First-principles data

## orthorhombic Au2Ag6Sb (010) (space group No. 71), d_slab = 8.7 Å
PBEsol results
density of states within about 0.2 eV of the Fermi level: 0.299 states/eV per atom

## tetragonal UCoP2 (100) (space group No. 129), d_slab = 5.5 Å
PBEsol results
density of states within about 0.2 eV of the Fermi level: 1.675 states/eV per atom
spin polarisation near the Fermi level: 58.34 %
largest spin moment on one atom: 1.831 μB

## trigonal Mg6Rh2Pd (space group No. 164)
MS-B86bl results
density of states within about 0.2 eV of the Fermi level: 0.271 states/eV per atom

## monoclinic NiCu2Sn4 (010) (space group No. 12), d_slab = 10.3 Å
HSEsol results
density of states within about 0.2 eV of the Fermi level: 0.306 states/eV per atom

## cubic ScAuAgGa (110) (space group No. 216), d_slab = 4.6 Å
r2SCAN+SOC results
density of states within about 0.2 eV of the Fermi level: 0.471 states/eV per atom

## AgMnSe2 (space group P-3m1), (10-10) surface, 6.5 Å film
HSE06 results
density of states within about 0.2 eV of the Fermi level: 0.275 states/eV per atom
spin polarisation near the Fermi level: 99.98 %
largest spin moment on one atom: 4.314 μB

## Ir3Zn (space group P-6m2), (11-20) surface, 4.1 Å film
PBEsol results
density of states within about 0.2 eV of the Fermi level: 1.454 states/eV per atom

## tetragonal Nb4NiP (101) (space group No. 124), d_slab = 7.7 Å
r2SCAN results
density of states within about 0.2 eV of the Fermi level: 0.940 states/eV per atom

## Hf2NiGeSi, (010) film, with a thickness of about 8 Å, orientation given in the ordered crystal's own axes
SOGGA results
density of states within about 0.2 eV of the Fermi level: 0.767 states/eV per atom

## L12 PuPd3 (111), d_slab = 4.7 Å
r2SCAN results
density of states within about 0.2 eV of the Fermi level: 3.628 states/eV per atom

## hexagonal PdSn (11-20) (space group No. 194), d_slab = 6.1 Å
PBEsol results
density of states within about 0.2 eV of the Fermi level: 0.453 states/eV per atom

## trigonal Mn2Rh3Sb (10-10) (space group No. 164), d_slab = 3.8 Å
PBEsol results
density of states within about 0.2 eV of the Fermi level: 0.710 states/eV per atom
spin polarisation near the Fermi level: 39.97 %
largest spin moment on one atom: 3.904 μB

## ScRuNiSi2 (space group I-4m2), (100) surface, 9.6 Å film
HSE06 results
density of states within about 0.2 eV of the Fermi level: 0.305 states/eV per atom

## trigonal Ir2Pt (space group No. 164)
OFR2 results
density of states within about 0.2 eV of the Fermi level: 1.178 states/eV per atom
mean Fermi velocity: 4.830 10⁵ m/s

## LaSi, (001) film, about 12 Å thick, with zirconium in place of the outermost lanthanum
r2SCAN results
density of states within about 0.2 eV of the Fermi level: 0.915 states/eV per atom

## tetragonal MoIr8 (space group No. 139)
SG4 results
density of states within about 0.2 eV of the Fermi level: 0.789 states/eV per atom

## tetragonal TaRu3Si2 (101) (space group No. 123), d_slab = 11.1 Å
PBEsol results
density of states within about 0.2 eV of the Fermi level: 0.539 states/eV per atom

## tetragonal TiRh8 (space group No. 139)
r2SCAN+SOC results
density of states within about 0.2 eV of the Fermi level: 1.170 states/eV per atom

## monoclinic La4BBrCl4 (space group No. 12)
sX-LDA results
density of states within about 0.2 eV of the Fermi level: 0.393 states/eV per atom

## tetragonal TiRu5Al4 (110) (space group No. 123), d_slab = 6.4 Å
HSE06 results
density of states within about 0.2 eV of the Fermi level: 0.509 states/eV per atom

## tetragonal Nb3Pd2 (space group No. 139)
PBEsol results
density of states within about 0.2 eV of the Fermi level: 0.776 states/eV per atom
elastic constant C11: 362.6 GPa
elastic constant C12: 105.5 GPa
elastic constant C13: 144.8 GPa
elastic constant C33: 354.4 GPa
elastic constant C44: 89.86 GPa

## TiNi5, (010) film, about 10 Å thick, with Pd for the outermost Ni
PBEsol results
density of states within about 0.2 eV of the Fermi level: 0.793 states/eV per atom

## Zr2CoNiSb2 (space group I-42d), (110) surface, 8.5 Å film
r2SCAN results
density of states within about 0.2 eV of the Fermi level: 0.513 states/eV per atom

## tetragonal RuCuGa2 (110) (space group No. 123), d_slab = 4.4 Å
WC results
density of states within about 0.2 eV of the Fermi level: 0.605 states/eV per atom